{"formula": "gaseous AlCl2(NH3)", "case": "name: amminedichloroaluminium", "xc": "binary-encounter-Bethe (BEB) theory on Hartree-Fock orbitals with an ωB97M-V threshold", "remark": "not checked against measurements", "peak total electron-impact ionization cross section [Å²]": 12.5, "electron energy at the peak of the ionization cross section [eV]": 66}
{"formula": "beta-silicon nitride", "case": "Sb(N) defect, charge +1, spin 1/2, on the N site with 3 Si at a mean 1.74 Å, about Cs symmetry, nucleus: Si with 4 N at 1.68 to 1.96 Å, 2.61 Å from the atom with the most spin", "xc": "HSE06 hybrid DFT", "remark": "this charge is never the stable one; the isotropic part lacks core polarization", "isotropic ²⁹Si hyperfine coupling a [MHz]": -3.97, "axial ²⁹Si hyperfine coupling b (A∥ = a + 2b) [MHz]": -12.1}
{"formula": "orthorhombic Hf0.5Zr0.5O2(100)/amorphous SiO2 stack", "case": "Zr atom (bonded to 1 H at 1.99 Å and 7 O at 2.07 to 2.44 Å; bonded to the added H; 3.6 Å into the orthorhombic Hf0.5Zr0.5O2 from the interface) at interstitial H (charge -1; 3.4 Å into the orthorhombic Hf0.5Zr0.5O2 from the interface) in a stack", "xc": "PBEsol ΔSCF on HSE06 geometries", "remark": "atoms' shifts narrowly missed their lab check; one small model of the interface; the alloy is an ordered stand-in", "core-level Zr 3d binding-energy shift (relative to the mean line inside the orthorhombic Hf0.5Zr0.5O2 without the defect) [eV]": -0.65, "initial-state part of the Zr 3d shift (relative to the mean line inside the orthorhombic Hf0.5Zr0.5O2 without the defect) [eV]": -0.55, "final-state (screening) part of the Zr 3d shift (relative to the mean line inside the orthorhombic Hf0.5Zr0.5O2 without the defect) [eV]": -0.10}
{"formula": "amorphous InGaZnO4 surface with OH at an areal density of 6.9 nm⁻²", "case": "F atom (in F5W; bonded to W; accepting an H bond from O; one of 4 alike) of the adsorbed product of the step O-H* + WF6 → O-WF5* + HF, 0.86 nm⁻² coverage", "xc": "r2SCAN ΔSCF on r2SCAN+rVV10 geometries", "remark": "its lab check passed, but had no case like this; one small patch, and a learned potential made the glass; the surface is metastable, as it has a lower form; the product may have lower forms", "core-level F 1s binding energy (from the vacuum level of the adsorbate-free surface, calibrated to one measured line) [eV]": 689.96}
{"formula": "wurtzite AlN doped with 27.1% Sc on the cation sites", "case": "film orientation (0001), 0% biaxial strain, Al35Sc13N48 simulation cell, one quasi-random structure", "xc": "r2SCAN meta-GGA", "remark": "the same calculation in r2SCAN+rVV10 missed its lab check", "electromechanical coupling kt² [%]": 15.2}
{"formula": "Al(acac)(CH3)2 adsorbate on the (111) facet of molybdenum", "case": "acac: acetylacetonate", "xc": "r2SCAN+rVV10//rev-vdW-DF2", "remark": "the same calculation in rev-vdW-DF2 missed its lab check on binding energies", "harmonic free energy of adsorption at 10 Pa (200 °C) [eV]": -2.08, "harmonic free energy of adsorption at 10 Pa (300 °C) [eV]": -1.75, "harmonic free energy of adsorption at 10 Pa (400 °C) [eV]": -1.42}
{"formula": "aluminum nitride (AlN)", "case": "V(N) defect, spin state with total moment 0 μB for defect charge +3 and 1 μB for defect charge +2", "xc": "HISS", "remark": "this method missed its lab check", "transition level above valence band (+3/+2) [eV]": 1.33, "transition level below conduction band (+3/+2) [eV]": 5.28}
{"formula": "oxygen interstitial (O_i) in amorphous In-Ga oxide with In:Ga = 1:2", "case": "site that at defect charge 0 hosts a peroxo group, with two O–Ga bonds of 1.90 and 2.05 Å from one O and two of 1.97 and 2.01 Å from the other", "xc": "HSE06 hybrid DFT", "remark": "a learned potential made the glass; not checked against measurements, and a related check on crystals missed; a single hole may be bound too weakly; one site in one model", "transition level below conduction band (-1/-2) [eV]": 1.85, "transition level above valence band (-1/-2) [eV]": 1.20}
{"formula": "the Ti adatom on Si-terminated C49 TiSi2(010)", "case": "ideal cut, lowest-energy termination", "xc": "RPBE + transition-state theory with r2SCAN vibrations", "remark": "the same calculation in r2SCAN missed its lab check on pure metals' adatoms; its lowest form is Si vacancy plus Ti on Si's site plus 2 × Si adatom; a lower path may exist; this ideal face wouldn't be stable in equilibrium", "log10 of the defect's own diffusion coefficient in cm²/s at 300 °C (along [100])": -8.2, "log10 of the surface mass-transport diffusivity δD in cm³/s at 100 °C (along [100], stoichiometric crystal)": -30.7, "log10 of the surface mass-transport diffusivity δD in cm³/s at 300 °C (along [100], stoichiometric crystal)": -23.7, "log10 of the surface mass-transport diffusivity δD in cm³/s at 400 °C (along [100], stoichiometric crystal)": -21.8}
{"formula": "bare Ru(0001)", "case": "reaction HfCp(NMe2)3 → Hf(C5H5)(NMe2)2* + NMe2* (HfCp(NMe2)3 = (cyclopentadienyl)tris(dimethylamido)hafnium) at a full inhibitor layer of acetic acid (bound by AcOH → C2H3O2* + ½ H2; 7.6 per nm²), less one molecule per cell,, 1.57 nm² cell, gas at 10 Pa", "xc": "transition-state theory on r2SCAN+rVV10", "remark": "not checked against measurements; from a constrained structure, not a true saddle; with estimated vibrations", "log10 of the prefactor of the reaction from the adsorbed state in s⁻¹ (250 °C)": 8.4, "log10 of the rate constant of the reaction from the adsorbed state in s⁻¹ (250 °C)": -33.1}
{"formula": "the reaction Al(CH3)(Cp)* → Al(Cp)* + CH3* on Al/Ni-terminated NiAl(110)", "xc": "rev-vdW-DF2", "Al-C distance in the transition state (breaking bond) [Å]": 2.56, "magnitude of the transition state's imaginary frequency (rigid slab) [cm-1]": 115, "net Bader charge on the adsorbate in the transition state [e]": 0.11, "zero-point correction to the forward barrier [eV]": 0.02}
{"formula": "TaAs", "sg": "I41md", "case": "free-standing 0.67 nm thick (112) film, 6 atomic layers, unlike faces with the top one Ta-terminated, 300 K, current along [11-1]", "xc": "PBEsol + non-self-consistent spin-orbit coupling on rescaled r2SCAN geometries", "remark": "not checked against measurements; functionals differ widely on its moments; very sensitive to the Fermi level", "ballistic conductance per width [G₀/nm]": 1.77, "ballistic conductance per cross-sectional area [×10¹⁵ S/m²]": 0.204, "ratio to the bulk's ballistic conductance per area": 8.82, "ratio to the bulk's conductivity (at the same constant relaxation time)": 4.78}
{"formula": "4H-silicon carbide", "sg": "P6_3mc", "case": "O(C)–V(Si) center, 4H polytype, charge 0, spin 1, on the hexagonal site of C and the quasi-cubic site of Si, about Cs symmetry, nucleus: Si with 4 C at 1.82 to 1.90 Å, 1.82 Å from the atom with the most spin, mean of 2 alike, the lower in isotropic coupling's size of 2 such", "xc": "r2SCAN on HSE06 geometries", "remark": "the isotropic part lacks core polarization", "isotropic ²⁹Si hyperfine coupling a [MHz]": 11.9, "axial ²⁹Si hyperfine coupling b (A∥ = a + 2b) [MHz]": -0.37}
{"formula": "isolated neutral Mg–Cr atom pair", "case": "lowest-energy electronic solution found, head-on encounter, energy as ECM", "xc": "scalar-relativistic ωB97M-V", "remark": "not checked against measurements", "distance of closest approach (at 1 eV) [Å]": 2.118, "distance of closest approach (at 3 eV) [Å]": 1.849, "distance of closest approach (at 10 eV) [Å]": 1.491, "distance of closest approach (at 30 eV) [Å]": 1.182, "distance of closest approach (at 100 eV) [Å]": 0.897, "distance of closest approach (at 300 eV) [Å]": 0.634}
{"formula": "the gas-phase dissociation TiCl4(NMe3)⁺ (in loosely held pieces) → TiCl4⁺ + NMe3", "xc": "ωB97M-V//ωB97X-D3(BJ)", "remark": "not checked against measurements", "dissociation energy at 0 K [eV]": 3.90}
{"formula": "zinc oxide (ZnO)", "case": "Er(Zn) defect", "xc": "r2SCAN with HSE06 band edges", "remark": "a further charge may be stable; this method missed its lab check", "highest stable charge [e]": 1, "lowest stable charge [e]": 0.00}
{"formula": "the gas-phase dissociative electron attachment e⁻ + TaHF → TaF + H⁻", "xc": "PBE0-D3(BJ)//ωB97X-D3(BJ)", "remark": "not checked against measurements; a ground state's spin is unsure", "thermochemical threshold energy at 0 K [eV]": 2.33}
{"formula": "mixed-dimer (2×4) reconstruction of clean InP(001)", "case": "reaction As2(g) → As2* (adsorption of a growth species), cell cross-section 2.77 nm² parallel to the surface", "xc": "HSE06-D3(BJ)//r2SCAN+rVV10", "remark": "not checked against measurements; a bond of the slab itself opens", "adsorption energy (negative if bound) [eV]": -3.38}
{"formula": "amorphous TiO2 surface of 4.1 OH/nm² carrying the O-MoOF3* product of the MoOF4 step O-H* + MoOF4 → O-MoOF3* + HF", "case": "reaction MoOF3* + H2 → MoHOF2* + HF, cell footprint 1.46 nm²", "xc": "HSE06-D3(BJ)//r2SCAN+rVV10", "remark": "not checked against measurements; one patch of a glass that a learned potential made", "transition-state energy (relative to the separated reactants) [eV]": 1.17, "reaction energy (from the separated reactants to the adsorbed products) [eV]": 0.55, "reaction energy (from the separated reactants to the separated products) [eV]": 1.07, "desorption energy of the gaseous product [eV]": 0.52}
{"formula": "gas-phase dissociation AlH2Me → AlHMe + H", "xc": "PBE0-D3(BJ)//ωB97X-D3(BJ)", "remark": "not checked against measurements", "bond dissociation energy at 0 K [eV]": 3.39}
{"formula": "freestanding (100)-oriented nonpolar Pbcn ZrO2 thin film with a thickness of 4 cation layers", "case": "indexing cell: 5.0 × 5.6 × 5.2 Å, adsorbates: none", "xc": "r2SCAN+rVV10", "remark": "not checked against measurements; the Pbcn crystal isn't quite a minimum; the film left that phase as it relaxed, and what it became depends on the search", "mean bond length in cation layer 1 (counted from the surface, mean of both faces) [Å]": 2.087, "mean bond length in cation layer 2 (counted from the surface, mean of both faces) [Å]": 2.144}
{"formula": "zinc-blende AlP", "sg": "F-43m", "case": "interstitial B, in the growth that favours it most, with chemical potentials relative to the elements of -0.13 eV for B", "xc": "r2SCAN with HSE06 band edges", "remark": "a lower state may be missing; an unsure finite-size correction; not checked against measurements", "formation energy with Fermi level at valence band top (charge +3) [eV]": 1.86}
{"formula": "[Zn(SO4)2(H2O)4]2- (solvent: water)", "case": "octahedral, singlet, ligand bound by 2 sulfuryl O; ligand, in any protonation state: sulfate", "xc": "ωB97M-V/SMD//B3LYP-D4 with no outer waters", "intrinsic atomic orbital charge on Zn [e]": 1.55, "mean intrinsic atomic orbital charge per SO4 ligand [e]": -1.73, "mean intrinsic atomic orbital charge per water ligand [e]": -0.02, "intrinsic atomic orbital charge on the most positive H [e]": 0.421}
{"formula": "LaNi5P3", "sg": "Cmcm", "case": "r2SCAN-relaxed structure, a < c < b", "xc": "r2SCAN + SOC", "product ρλ of resistivity and mean free path (constant mean free path, along a) [×10⁻¹⁶ Ω m²]": 14.6, "product ρλ of resistivity and mean free path (constant mean free path, along b) [×10⁻¹⁶ Ω m²]": 21.4, "product ρλ of resistivity and mean free path (constant mean free path, along c) [×10⁻¹⁶ Ω m²]": 22.0, "product ρλ of resistivity and mean free path (constant mean free path, from the conductivity's mean over directions) [×10⁻¹⁶ Ω m²]": 18.7}
{"formula": "magnesium- and silicon-codoped wurtzite AlN, with 8.33% and 8.33% of cation sites occupied, respectively", "case": "(0001) thin film under -2% biaxial strain, one quasirandom Al40Mg4Si4N48 supercell, monodomain state", "xc": "DFT (PBEsol)", "remark": "the same calculation in r2SCAN+rVV10 missed its lab check", "piezoelectric constant d33,f of a clamped film (along its normal) [pm/V]": 3.09}
{"formula": "Cl-adsorbed Cu(110) (θ = 11.2 Cl/nm², initially adsorbate-free surface)", "case": "removal of one surface atom as CuCl(g), simulation cell with a 0.72 nm² cross-section parallel to the surface", "xc": "RPBE//r2SCAN+rVV10", "remark": "not checked against measurements; a rebuilt layer, which a real surface needn't reach; an upper bound", "removal energy (at the easiest site found, with any ligands taken from the surface) [eV]": 1.55}
{"formula": "the reaction SiH3SiH2* → SiH3* + SiH2* on Mo/Si-terminated tetragonal MoSi2(110)", "xc": "harmonic transition-state theory on rev-vdW-DF2", "remark": "this method missed its lab check on barriers", "log10 of the backward rate constant in s⁻¹ (300 °C, per site at unit coverages)": 8.6}
{"formula": "fluorinated α-phase Al2O3(0001) with 15.3 F per square nanometre", "case": "ligand transfer F* + AlCl3 → Cl* + AlFCl2, which hands Cl to a top Al atom (originally bonded to 3 O and 3 F), simulation cell with a 1.37 nm² cross-section parallel to the surface", "xc": "r2SCAN+rVV10", "remark": "not checked against measurements; a surface atom is also pulled from its site", "reaction energy (from the separated reactants to the adsorbed products, before desorption) [eV]": 0.86}
{"formula": "fivefold-coordinated site on the α-AlF3 (01-12) surface", "case": "reaction Al* + 3 F* + 2 Hhfac(g) → Al vacancy + AlF(hfac)2(g) + 2 HF(g) at a top Al atom (originally bonded to 5 F), simulation cell with a 1.92 nm² cross-section parallel to the surface", "xc": "r2SCAN+rVV10", "remark": "this method missed its lab check on which materials etch", "overall reaction energy per atom removed [eV]": 4.62}
{"formula": "gas-phase dissociative ionization e⁻ + SiMe(NCO) → SiMe + NCO⁺ + 2 e⁻", "xc": "B2GP-PLYP-D3(BJ)//ωB97X-D3(BJ)", "remark": "not checked against measurements", "thermochemical threshold energy at 0 K [eV]": 16.62}
{"formula": "reactant complex for HF + cyclo[OSiH2OSiH2] → HOSiH2OSiH2F in the gas phase", "case": "singlet; second reactant: a molecular model of a siloxane ring of two Si; surface modeled: silica", "xc": "r2SCAN-D4//ωB97X-D3(BJ)", "remark": "not checked against measurements", "enthalpy at 298 K relative to the separated reactants [kJ/mol]": -30.8}
{"formula": "isolated neutral Rb–Cd atom pair", "case": "lowest-energy electronic solution found, head-on encounter, energy as ECM", "xc": "scalar-relativistic MP2", "remark": "not checked against measurements", "distance of closest approach (at 1000 eV) [Å]": 0.678, "distance of closest approach (at 3000 eV) [Å]": 0.4772}